Computed values

| Compound | Symmetry | Method | Result |
|---|---|---|---|
| La8P4Se3 | C2/m, #12 | r²SCAN | mean interatomic distance between selenium and its 6 nearest neighbouring atoms 3.053 Å |
| Sc5SiSeS3 | Cm, #8 | r²SCAN | mean interatomic distance between selenium and its 6 nearest neighbouring atoms 2.717 Å; mean interatomic distance between sulfur and its 6 nearest neighbouring atoms 2.656 Å |
| ordered PbTe0.875Se0.125 | Fmm2, #42 | PBEsol | mean interatomic distance between selenium and its 6 nearest neighbouring atoms 3.121 Å |
| AgY5Se3S | Cm, #8 | r²SCAN | mean interatomic distance between selenium and its 6 nearest neighbouring atoms 2.899 Å; mean interatomic distance between sulfur and its 6 nearest neighbouring atoms 2.807 Å |
| Pb8S2Te5Se | P2/m, #10 | HSE06 | mean interatomic distance between selenium and its 6 nearest neighbouring atoms 3.121 Å; mean interatomic distance between tellurium and its 6 nearest neighbouring atoms 3.232 Å |
| Y4SiPSe2 | P2/m, #10 | r²SCAN | mean interatomic distance between selenium and its 6 nearest neighbouring atoms 2.962 Å |
| SnPb2Se3 | C2/m, #12 | HSE06 | mean interatomic distance between selenium and its 6 nearest neighbouring atoms 3.060 Å |
| Na2Sb2SeS3 | Pm | HSE06 | mean interatomic distance between selenium and its 6 nearest neighbouring atoms 2.942 Å; mean interatomic distance between sulfur and its 6 nearest neighbouring atoms 2.878 Å |
| Sc3As2Se | C2/c | r²SCAN | mean interatomic distance between selenium and its 6 nearest neighbouring atoms 2.778 Å |
| Mg6TeSe5 | C2/m, #12 | HSE06 | mean interatomic distance between selenium and its 6 nearest neighbouring atoms 2.756 Å; mean interatomic distance between tellurium and its 6 nearest neighbouring atoms 2.876 Å |
| Mg6STeSe4 | C2/m, #12 | HSE06 | mean interatomic distance between selenium and its 6 nearest neighbouring atoms 2.742 Å; mean interatomic distance between tellurium and its 6 nearest neighbouring atoms 2.865 Å |
| Sc5SiSe2S2 | C2/m, #12 | r²SCAN | mean interatomic distance between selenium and its 6 nearest neighbouring atoms 2.733 Å; mean interatomic distance between sulfur and its 6 nearest neighbouring atoms 2.669 Å |
| Sc4SbTeSe2 | P2/m | r²SCAN | mean interatomic distance between selenium and its 6 nearest neighbouring atoms 2.742 Å |
| Sn5PbSe6 | C2/m, #12 | PBEsol | mean interatomic distance between selenium and its 6 nearest neighbouring atoms 2.988 Å |
| Sn5CdTeSe5 | Cm | r²SCAN | mean interatomic distance between selenium and its 6 nearest neighbouring atoms 3.040 Å; mean interatomic distance between tellurium and its 6 nearest neighbouring atoms 3.127 Å |
| In8SeS3 | Cm | PBEsol | mean interatomic distance between selenium and its 6 nearest neighbouring atoms 2.885 Å; mean interatomic distance between sulfur and its 6 nearest neighbouring atoms 2.821 Å |
| MgPb7SeS7 | Cm | r²SCAN | mean interatomic distance between selenium and its 6 nearest neighbouring atoms 2.985 Å; mean interatomic distance between sulfur and its 6 nearest neighbouring atoms 2.964 Å |
| CdPb4SeS2Te2 | C2/m, #12 | HSE06 | mean interatomic distance between selenium and its 6 nearest neighbouring atoms 2.994 Å; mean interatomic distance between sulfur and its 6 nearest neighbouring atoms 2.971 Å |
| Sn2Pb4Te5Se | C2/m, #12 | HSE06 | mean interatomic distance between selenium and its 6 nearest neighbouring atoms 3.092 Å; mean interatomic distance between tellurium and its 6 nearest neighbouring atoms 3.227 Å |
| Na2Sb2Se3S | Pm, #6 | HSE06 | mean interatomic distance between selenium and its 6 nearest neighbouring atoms 2.953 Å; mean interatomic distance between sulfur and its 6 nearest neighbouring atoms 2.882 Å |
| AcLaTl2Se4 | P2/m | HSE06 | mean interatomic distance between selenium and its 6 nearest neighbouring atoms 3.236 Å |
| Mg3SnSSe3 | Cm | HSE06 | mean interatomic distance between selenium and its 6 nearest neighbouring atoms 2.808 Å |